{"compound": "rhombohedral LuTlS₂", "space_group": "R3̄m, No. 166", "method": "PET-OMAD-S (machine-learned potential)", "Voigt–Reuss–Hill shear modulus [GPa]": 18.29, "Young's modulus (Voigt–Reuss–Hill average) [GPa]": 48.91, "elastic stiffness coefficient c11 [GPa]": 67.18, "elastic stiffness coefficient c12 [GPa]": 36.47, "elastic stiffness coefficient c13 [GPa]": 40.06, "elastic stiffness coefficient c33 [GPa]": 87.53}
{"compound": "tetragonal GdIr₂Si₂", "space_group": "I4/mmm, No. 139", "method": "LDA+U", "magnetic moment per atom [μ_B/atom]": 0.00}
{"compound": "monoclinic InGa₃SbAs₃", "space_group": "Pm, No. 6", "method": "DFT-HSE06", "calculated band-gap energy [eV]": 0.59}
{"compound": "orthorhombic W₂IrNi", "space_group": "Pmmm, No. 47", "method": "DFT-PBEsol", "mean atomic volume [Å^3/atom]": 13.9}
{"compound": "tetragonal Sr₂CaRuO₆", "space_group": "I4/m, No. 87", "method": "DFT-HSE06", "mean atomic volume [Å^3/atom]": 13.5}
{"compound": "monoclinic CdZn₅S₄Te₂", "space_group": "Cm, No. 8", "method": "DFT-r2SCAN", "mean atomic volume [Å^3/atom]": 23.3}
{"compound": "stannite Cu₂CdGeTe₄", "method": "vdW-DF3-opt2", "remark": "without LO-TO splitting", "top zone-centre optical mode [1/cm]": 216}
{"compound": "rhombohedral In₂Al₃P₄As", "space_group": "R3m, No. 160", "method": "GFN1-xTB (tight binding)", "lowest optical-branch frequency at the BZ center (negative for an imaginary mode) [1/cm]": 25.41}
{"compound": "tetragonal Ag₂HgGeS₄", "space_group": "I4̄, No. 82", "method": "DFT-PBEsol", "direction-averaged hole mass mh (harmonic mean) [m0]": 0.742, "Voigt–Reuss–Hill shear modulus [GPa]": 16.61, "Young's modulus (Voigt–Reuss–Hill average) [GPa]": 45.92, "elastic stiffness coefficient c11 [GPa]": 79.41, "elastic stiffness coefficient c12 [GPa]": 58.80}
{"compound": "InAl2P2N", "space_group": "Imm2", "method": "DFT-HSE06", "calculated band-gap energy [eV]": 1.77}
{"compound": "orthorhombic TiNb₂Pt", "space_group": "Ama2, No. 40", "method": "PET-OMAD-S (machine-learned potential)", "K0 [GPa]": 181}
{"compound": "orthorhombic BaMgF₄", "space_group": "Cmcm, No. 63", "observed": "BaMgF4 (Cmc21): refractive index 1.4678 (at 532 nm, along c)", "method": "r2SCAN+D3(BJ)", "mean high-frequency relative permittivity": 2.260, "zero-frequency electronic refractive index (directional average)": 1.503}